We ran r2SCAN on Ga₂Ag₉Ba₃ in Immm, orthorhombic and found that its 4p orbital population per Ga atom (occupied states) is 2.7 and its mean energy of the filled gallium 4p states measured from the Fermi level is -2.50 eV.
We ran r²SCAN+U on WO₅P in P2₁2₁2₁, orthorhombic and found that its electron mass parallel to the a-axis is 0.44 m_e and its electron effective mass along c is 48 m_e.
We ran r2SCAN on GdNiO3 in R-3c and found that its average on-site plus induced spin moment μs per Gd is 7.99 μ_B.
When GaYbGe in P6₃/mmc, hexagonal is calculated with r2SCAN, the bulk modulus is 60 GPa.
We ran r2SCAN on Zn₂AgRu in P4/mmm, tetragonal and found that its avg. Bader vol. (Ru) is 17.4 Å3, its avg. Bader vol. (Ag) is 16.0 Å3 and its avg. Bader vol. (Zn) is 11.6 Å3.
When C₄H₆N₂O₃ in P2₁2₁2₁, orthorhombic is calculated with r²SCAN+rVV10 shifted to the HSE06 gap, the refractive index na at 589 nm is 1.55, the refractive index nb at 589 nm is 1.65 and the refractive index nc at 589 nm is 1.79.
When AcAgSe₂O₆ in R3̄, rhombohedral is calculated with r2SCAN, the CBM effective mass is 2.60 m_e.
We ran r2SCAN on Ni2Ta11Se8 in Pnnm and found that its ΔHf is -0.6 eV atom⁻¹.
We ran r²SCAN+rVV10 on hexagonal barium zirconium selenide and found that its R at λ = 450 nm is 30 %, its R at λ = 550 nm is 32 %, its R at λ = 633 nm is 28 % and its R at λ = 650 nm is 28 %.
When Al₄Sr₃ in Immm, orthorhombic is calculated with r2SCAN, the ΔHf is -0.2 eV atom⁻¹.
When C7H9ClO3 in P21 is calculated with r²SCAN+rVV10, the VB1–VB2 splitting is 0.00 eV.
We ran r2SCAN on InAuCuHf in F4̄3m, cubic and found that its average volume per atom is 18 Å3/atom.
When Sn₂In₄Ba in P4₂/mnm, tetragonal is calculated with r2SCAN, the absorption cross section per unit volume of a small sphere in water from 400 to 700 nm is 11 μm²/μm³ and the absorption cross section per unit volume of a small sphere in water from 700 to 1350 nm is 2.5 μm²/μm³.
When UTl₂Te₃O₁₂ in R3̄m, rhombohedral is calculated with r2SCAN, the average volume per atom is 16 Å3/atom.
We ran r²SCAN+rVV10 shifted to the HSE06 gap on USbSe₄ in C2/m, monoclinic and found that its index of refraction at 589 nm approximately perpendicular to the bc-plane is 3.12, its refractive index at 589 nm for light polarized at 7° to b is 4.20 and its refractive index n for 589 nm light polarised at 9° to the c axis is 4.33.
When IrRh₂Fe₂Y₂B₄ in Fmmm, orthorhombic is calculated with r2SCAN, the avg. Bader vol. (Y) is 14.1 Å3, the avg. Bader vol. (Fe) is 11.8 Å3, the avg. Bader vol. (Rh) is 15.5 Å3, the avg. Bader vol. (Ir) is 19.2 Å3 and the avg. Bader vol. (B) is 9.2 Å3.
We ran r2SCAN on NpCaF₆ in Fm3̄m, cubic and found that its nearest-neighbour bond length d(Np–F) is 2.17 angstrom and its nearest-neighbour bond length d(Ca–F) is 2.25 angstrom.
We ran r²SCAN+rVV10 on GaHg₂Br in P2₁/m, monoclinic and found that its ρλ along the worst axis is 111 ×10⁻¹⁶ Ω m².
When UAg₃I₂Cl₆ in C2/m, monoclinic is calculated with r²SCAN+U, the CBM effective mass is 17.00 m_e.
When HfTa2Ru in Immm is calculated with r2SCAN, the Hf 5d contribution to N(EF) in states per eV per Hf atom is 0.37, the Ta 5d contribution to N(EF) in states per eV per Ta atom is 0.44 and the Ru 4d contribution to N(EF) in states per eV per Ru atom is 0.18.
When Sc2NiSn2 in C2/m is calculated with r2SCAN, the 5p orbital population per Sn atom (occupied states) is 3.2 and the mean energy of the filled tin 5p states measured from the Fermi level is -2.99 eV.
We ran r²SCAN+rVV10 on K3Tl2Br5 in C2/m and found that its VB1–VB2 splitting is 0.07 eV.
We ran r2SCAN on Sc2HfCo2 in C2/c and found that its first-neighbor distance r(Co–Co) is 2.21 angstrom, its nearest-neighbour bond length d(Hf–Co) is 2.50 angstrom and its nearest-neighbour bond length d(Sc–Co) is 2.80 angstrom.
We ran r2SCAN on Au₂Pd₃Ba₈ in Cmmm, orthorhombic and found that its width of the hyperbolic region is 0.00 eV and its absorptive part ε2 of the interband dielectric function averaged from 800 to 2500 nm is 24.
We ran r²SCAN + spin-orbit coupling on Sn₅Tl₄S₁₂ in P1̄, triclinic and found that its hole-band spin splitting is 0.00 meV, its valence-band linear Rashba/Dresselhaus spin-splitting coefficient is 0.00 eV Å, its conduction-electron spin splitting is 0.00 meV and its spin-splitting coefficient α for conduction electrons is 0.00 eV Å.
We ran r2SCAN on SnPd₅Sc₂ in Pbam, orthorhombic and found that its Sc 3d contribution to N(EF) in states per eV per Sc atom is 0.58, its Pd 4d contribution to N(EF) in states per eV per Pd atom is 0.29, its Sn 5s contribution to N(EF) in states per eV per Sn atom is 0.12 and its Sn 5p contribution to N(EF) in states per eV per Sn atom is 0.54.
When CaSbS₃ in Pnma, orthorhombic is calculated with r2SCAN, the EFG Vzz (Ca) is -1.20 ×10²¹ V/m², the asymmetry parameter of the electric field gradient at Ca is 0.09, the size of the Ca NMR quadrupolar coupling CQ is 1.18 MHz, the highest nuclear quadrupole resonance frequency of calcium is 0.253 MHz, the EFG Vzz (Sb) is -5.94 ×10²¹ V/m² and the asymmetry parameter of the electric field gradient at Sb is 0.03.
We ran r2SCAN on Pt₃Pd₄Mn₂ in C2/m, monoclinic and found that its shear modulus of elasticity is 65.2 GPa, its Young's modulus is 175 GPa, its Poisson's coefficient ν is 0.34, its crystallographic density Dx is 13.8 g/cm^3, its hydrostatic bulk modulus is 188 GPa and its universal elastic anisotropy index is 1.1.
When GaRbPo₂ in I4/mcm, tetragonal is calculated with r²SCAN+rVV10 shifted to the HSE06 gap, the calculated energy difference ΔE (absorption onset minus band gap) is 0.94 eV, the direct absorption onset at α = 10 μm⁻¹ is 2.27 eV, the absorption coefficient at 589 nm from direct transitions is 2.9 per μm and the maximum theoretical PV efficiency for a 0.5-micrometer-thick absorber (direct absorption only) is 10.4 %.
When RbNa2SbF6 in R3 is calculated with r2SCAN, the conduction-band effective mass parallel to the ab plane is 1.3 m_e and the electron effective mass along c is 0.65 m_e.
When ZnCuPdSc in F4̄3m, cubic is calculated with r2SCAN, the 3d orbital population per Sc atom (occupied states) is 2.0, the mean energy of the filled scandium 3d states measured from the Fermi level is -2.41 eV, the 4d orbital population per Pd atom (occupied states) is 9.4, the mean energy of the filled palladium 4d states measured from the Fermi level is -3.51 eV, the 3d orbital population per Cu atom (occupied states) is 9.7 and the mean energy of the filled copper 3d states measured from the Fermi level is -3.25 eV.
We ran r2SCAN on YLaC₃ in I2₁3, cubic and found that its R at λ = 450 nm is 26 %, its R at λ = 550 nm is 36 %, its R at λ = 633 nm is 63 % and its R at λ = 650 nm is 65 %.